The (100) surface of ZrGe [Pnma] (10.5 Å film) was studied in PBE, where its density of states within about 0.2 eV of the Fermi energy equals 0.565 states/eV per atom.
Within LDA (VWN), a nanosheet of MoReS₄ [Cm] (3 layers) is found to have a density of states within about 0.2 eV of the Fermi energy of 0.450 states/eV per atom.
CaZn2Sb2 [P-3m1] was studied in LDA (remark: doubtful), where its density of states within about 0.2 eV of the Fermi energy equals 0.032 states/eV per atom.
W₂MoSi₆ [C2/m] was studied in r2SCAN, where its density of states within about 0.2 eV of the Fermi energy equals 0.073 states/eV per atom.
Within PBE, the hcp hafnium (101̄0) surface (8.2 Å film) is found to have a density of states within about 0.2 eV of the Fermi energy of 1.270 states/eV per atom.
Mn₂CoNi [P4/mmm] was studied in PBEsol, where its density of states within about 0.2 eV of the Fermi energy equals 0.860 states/eV per atom, its mean Fermi velocity ⟨vF⟩ equals 2.486 10⁵ m/s, its near-EF spin polarization equals 47.09 % and its largest on-site spin moment equals 3.090 μ_B.
Within PBEsol, the YInN₂ (1 1 0) surface [P4/mmm] (4.8 Å film) (remark: doubtful) is found to have a density of states within about 0.2 eV of the Fermi energy of 0.108 states/eV per atom.
Within PBE, the (110) surface of RuZnB4 [Pmm2] (7.3 Å film) is found to have a density of states within about 0.2 eV of the Fermi energy of 0.267 states/eV per atom.
Within PBE, the YNi₂Si₂ (1 0 0) surface [I4/mmm] (6.0 Å film) is found to have a density of states within about 0.2 eV of the Fermi energy of 0.680 states/eV per atom.
Within WC, the HfCoNiSi₂ (0 1 0) surface [C2/m] (5.5 Å film) is found to have a density of states within about 0.2 eV of the Fermi energy of 0.914 states/eV per atom.
the HfNbCN (112̄0) surface [R3m] (9.4 Å film) was studied in r2SCAN+rVV10 (remark: doubtful), where its density of states within about 0.2 eV of the Fermi energy equals 0.261 states/eV per atom.
Within r2SCAN, a (1 0 1)-oriented surface of SrFe₂As₂ (Sr-122) [I4/mmm] (11.1 Å film) (remark: doubtful) is found to have a density of states within about 0.2 eV of the Fermi energy of 0.858 states/eV per atom.
Within PBEsol, RuNiAgAl2 [I4mm] is found to have a density of states within about 0.2 eV of the Fermi energy of 0.382 states/eV per atom, a Voigt–Reuss–Hill shear modulus of 82.83 GPa, an E_VRH of 213.0 GPa, a second-order elastic constant C11 of 264.7 GPa, a second-order elastic constant C12 of 121.6 GPa and a second-order elastic constant C13 of 126.4 GPa.
A thin (001)-oriented layer of Ti₂Ag (about 12 Å thick, with Zr for the outermost Ti) was studied in LDA, where its density of states within about 0.2 eV of the Fermi energy equals 1.110 states/eV per atom.
Within PBE, the CuAl₆ (1 0 0) surface [C2/m] (4.4 Å film) (remark: doubtful) is found to have a density of states within about 0.2 eV of the Fermi energy of 0.430 states/eV per atom.
Within vdW-DF-cx, vulcanite (copper monotelluride) [Pmmn] is found to have a density of states within about 0.2 eV of the Fermi energy of 0.364 states/eV per atom and a mean Fermi velocity ⟨vF⟩ of 6.812 10⁵ m/s.